{"formula": "Ca3Au4Zn4", "sg": "Immm", "xc": "r2SCAN meta-GGA", "ε2^inter(0.5 eV)": 128, "ε2^inter(0.75 eV)": 61, "ε2^inter(1 eV)": 27, "ε2^inter(1.25 eV)": 17, "ε2^inter(1.5 eV)": 18, "ε2^inter(2 eV)": 9.1}
{"formula": "Bi2MgZrO6", "sg": "R3", "xc": "r2SCAN meta-GGA", "elastic constant C11 [GPa]": 175, "elastic constant C12 [GPa]": 92.0, "elastic constant C13 [GPa]": 32.5, "elastic constant C33 [GPa]": 128, "elastic constant C44 [GPa]": 33.4, "elastic constant C14 [GPa]": 24.2}